DFT results

## 4H-carborundum (P6<sub>3</sub>mc), complex formed by a vanadium-for-silicon substitution and a scandium-for-silicon substitution, 4H polytype, charge -1, spin 1/2, on the quasi-cubic site of Si and the quasi-cubic site of Si, about C1 symmetry, nucleus: Si with 4 C at 1.87 to 1.90 Å, 3.05 Å from the atom with the most spin, mean of 2 alike
r2SCAN on HSE06 geometries results
remark: the isotropic part lacks core polarization
isotropic ²⁹Si hyperfine coupling a: -36.1 MHz
axial ²⁹Si hyperfine coupling b (A∥ = a + 2b): -1.62 MHz